At the DFT (PBEsol) level, Se substituting for Zn (site 1 of 8) in ZnS in P3m1 (1 in 24) shows a substitution energy E_sub of 3.52 eV.
At the HISS level, Cd substituting for Sn (5-fold site) in Ca2Pt4AuSn3 in C222 (1 in 9) shows a D(E) averaged from about 0.4 eV below to about 0.4 eV above EF of 0.312 states/eV per atom.
According to DFT (PBEsol), Ga substituting for Ni (next to 6 Te) in Ni2SbTe3 in P-3m1 (1 in 12) has a substitution energy E_sub of 0.45 eV.
According to BEEF-vdW, CoNiCu in P4mm has a D(E) averaged from about 0.4 eV below to about 0.4 eV above EF of 1.151 states/eV per atom, a DOS spin polarization near EF of -63.31 % and a maximum spin magnetic moment on a single atom of 1.698 μ_B.
At the HSE06 hybrid DFT level, Ba-site La in BaAu₂In in R3̄m (substitution level 1/8) (remark: doubtful: it includes the strain energy of another functional's geometry) shows a substitution energy E_sub of 0.18 eV.
At the r2SCAN meta-GGA level, a (111)-oriented film of Ti₆Al₂C (thickness ≈ 14 Å, indices referred to the ordered cell, In substituted for the outermost Al) shows a maximum spin magnetic moment on a single atom of 0.708 μ_B.
At the GAM level, Ga substituting for Zn in Ca2Ag5Zn2 in P4/mmm (1 in 8) shows a D(E) averaged from about 0.4 eV below to about 0.4 eV above EF of 0.398 states/eV per atom.
According to r2SCAN meta-GGA, a two-dimensional (2D) nanosheet of WMo₂Se₄Te₂ (remark: doubtful) has an EA of 4.19 eV.
According to DFT (PBEsol), gray antimony (Sb) (remark: doubtful) has a modulus of rigidity (Hill average) of 28.05 GPa, a Young's modulus (Voigt–Reuss–Hill average) of 68.85 GPa, a ν (Hill average) of 0.227, a polycrystalline longitudinal elastic wave velocity vl of 3.434 km s⁻¹, a polycrystalline shear wave velocity of 2.040 km s⁻¹ and a Debye temperature (elastic) of 216.4 K. When it is measured, the shear modulus is 20.7 GPa (A7), the Young's modulus is 77.9 GPa (as-cast), the Poisson's ratio is 0.33 (293 K), the longitudinal speed of sound is 3140 m/s (rhombohedral, 293 K), the transverse speed of sound is 1800 m/s (α-As type) and the Debye temperature is 211 K (low-temperature value).
According to DFT (PBEsol), a neutral missing S atom (next to 1 S) in BaPtS₆ in P1̄ (periodic cell with 24 atoms) has a calculated largest energy gap near the Fermi level of 1.217 eV and a calculated E_LUMO − E_HOMO of 1.217 eV.
According to PET-OMat-S (machine-learned potential), a (1 0 1)-oriented CaCo₂As₂ surface in I4/mmm (3.7 Å thick film) has a γ_surf of 0.86 J/m^2.
According to r2SCAN meta-GGA, Pd3Au2AgSn6 in C2/m has a calculated VBM–CBM gap of 0.00 eV.
According to HSE06 hybrid DFT, a (112̄0)-oriented GaAl₃As₂Sb₂ surface in P3m1 (8.3 Å thick film) has a calculated VBM–CBM gap of 1.93 eV.
At the optB88-vdW level, TaSn₃SSe₇ in Pm shows a D(E) averaged from about 0.4 eV below to about 0.4 eV above EF of 0.209 states/eV per atom.
According to HSE06 hybrid DFT, Fe4PdPtB4 in P4/m has a V/N of 10.2 Å3/atom.
According to r2SCAN meta-GGA, a (0 1 0)-oriented Fe₅As surface in Cmmm (17.8 Å thick film) has a net spin moment of 2.30 Bohr magnetons per atom.
At the r2SCAN+D3(BJ)-ATM level, a neutral missing Si atom in Zr₃TaSi₂ in Fmm2 (36-atom cell, μi = μi(pure element)) shows a formation enthalpy of 4.04 eV.
According to DFT (PBEsol), a (0 0 1)-oriented Ca₂GeS₄ surface in Fddd (7.5 Å thick film) has an ionization potential of 6.27 eV.
According to HSE06+D3, a two-dimensional (2D) nanosheet of NbS₂H in R3m (4L) has a calculated direct band gap of 2.856 eV.
According to SCAN+rVV10, a (112̄0)-oriented AlSnS₂ surface in R3̄m (8.6 Å thick film) has a work function of 5.41 eV.
At the MACE-MPA-0 (machine-learned potential) level, In₃Sn in I4/mmm (remark: doubtful: it relaxed to a cell whose proportions differ from the given one's by over 8%) shows a bulk modulus B of 33 GPa.
At the DFT-LDA level, Zn₃Mo₂O₉ in P2₁/m (remark: doubtful: it includes the strain energy of another functional's geometry) shows a ΔHf of -1.89 eV/atom.
According to r2SCAN meta-GGA, the (0001) surface of Ta2MoCo9 in P-3m1 (18.6 Å film) has a calculated VBM–CBM gap of 0.00 eV.
According to r2SCAN+SOC, a (0 1 0)-oriented Au₃In₄Sb₂ surface in Immm (4.7 Å thick film) has a work function of 4.52 eV.
At the r2SCAN meta-GGA level, Ag-site Pd in AgBC₄N₄ (silver tetracyanoborate) in P4̄3m (substitution level 1/4) shows an average nearest-neighbor distance at the 4-coordinate dopant site of 2.127 Å and a relative variation of the volume per atom of -5.097 %.
According to HSE06 hybrid DFT, a (1 0 0)-oriented NbRh surface in Pmma (20.4 Å thick film) has a work function of 4.26 eV.
At the optPBE-vdW level, a (100)-oriented film of MoFePtNi (roughly 7 Å in thickness, outermost Fe sites occupied by Cr) shows a work function of 4.75 eV.
According to r2SCAN meta-GGA, MgRh2Si in Fm-3m has a cell parameter a of 5.951 Å, a theoretical density of 8.138 g/cc, an average nearest-neighbor distance of 2.577 Å and a mean bond length at the Si site for 8-fold coordination of 2.577 Å.
According to HISS, the (11-20) surface of ZrAuCu in P-6m2 (6.7 Å film) has a calculated VBM–CBM gap of 0.00 eV.
According to HSE06 hybrid DFT, the (001) surface of RbReO4 in I41/a (6.5 Å film) has a calculated VBM–CBM gap of 6.06 eV.
According to DFT (PBEsol), Ta₂CN in Cmc2₁ has a D(E) averaged from about 0.4 eV below to about 0.4 eV above EF of 0.501 states/eV per atom.
At the DFT (PBEsol) level, a (112̄0)-oriented CaScB₄ surface in P6/mmm (9.5 Å thick film) shows a γ_surf of 2.26 J/m^2.